First-principles data

1. LaIr5 on 4H-SiC(000-1): r2SCAN interface energy -0.44 J/m²
2. β-Ga2O3(-201)/ErAu2 interface: r2SCAN interface energy -0.62 J/m²
3. HfCo2 on ZnO(10-10): r2SCAN interface energy -1.04 J/m²
4. TaN on InAlP2(110): r2SCAN interface energy 0.65 J/m²
5. Ga2AsSb(110)/MoN interface: r2SCAN interface energy -0.07 J/m²
6. Ge(111)/Yb3Si5 interface: r2SCAN interface energy -0.14 J/m²
7. InGaP2(001)/W interface: r2SCAN interface energy 1.39 J/m²
8. F-terminated diamond(001)/TaN interface: r2SCAN interface energy -3.33 J/m²
9. diamond(001)/EuSi2 interface: r2SCAN interface energy 3.93 J/m²
10. 6H-SiC(0001)/Zr5Pb3 interface: r2SCAN interface energy 0.85 J/m²
11. AlGaN2(000-1)/ErSi interface: r2SCAN interface energy 0.66 J/m²
12. H-terminated diamond(001)/Ru interface: r2SCAN interface energy 3.25 J/m²
13. InP(001)/Ni interface: r2SCAN interface energy -0.10 J/m²
14. Ga2AsSb(001)/Au3In interface: r2SCAN interface energy 0.34 J/m²
15. AlGaN2(0001)/CuTe interface: r2SCAN interface energy 1.17 J/m²
16. VCo2Ga on ZnO(0001): r2SCAN interface energy 0.50 J/m²
17. ZnTe(110)/Yb interface: r2SCAN interface energy -3.50 J/m²
18. MoN on AlGaN2(000-1): r2SCAN interface energy 0.04 J/m²
19. Ga2AsSb(110)/Zr interface: r2SCAN interface energy -1.48 J/m²
20. AlN(0001)/CrSi interface: r2SCAN interface energy 2.10 J/m²
21. GaAs(110)/YSn3 interface: r2SCAN interface energy 0.08 J/m²
22. 3C-SiC(001)/Lu interface: r2SCAN interface energy 0.67 J/m²
23. GaP(110)/MoN interface: r2SCAN interface energy 0.59 J/m²
24. InP3 on c-BN(110): r2SCAN interface energy 3.25 J/m²
25. 4H-SiC(000-1)/YRh5 interface: r2SCAN interface energy -0.56 J/m²
26. Ta on InGaAs2(110): r2SCAN interface energy 0.19 J/m²
27. ErS on ZnO(000-1): r2SCAN interface energy -3.36 J/m²
28. 4H-SiC(0001)/Co3B interface: r2SCAN interface energy 1.74 J/m²
29. Hf on AlN(0001): r2SCAN interface energy 0.21 J/m²
30. F-terminated diamond(001)/Y3Ge5 interface: r2SCAN interface energy -3.19 J/m²
31. TaN on GaSb(110): r2SCAN interface energy 0.91 J/m²
32. InGaAs2(001)/TaN interface: r2SCAN interface energy 0.86 J/m²